Calculated properties

[r2SCAN on HSE06 geometries] diamond-cubic Ge (Fd-3m), Ga on Ge's site next to S on Ge's site, at the measured lattice, charge 0, spin 1/2, about C3v symmetry, nucleus: Ge with 3 Ge at 2.45 to 2.46 Å and 1 S at 2.48 Å, with the most spin, mean of 3 alike (remark: the cell is far too small for this state; sensitive to the k-mesh; the isotropic part lacks core polarization): ⁷³Ge Fermi contact hyperfine interaction = -52.2 MHz, b(⁷³Ge) (hyperfine tensor with A∥ = a + 2b) = -4.98 MHz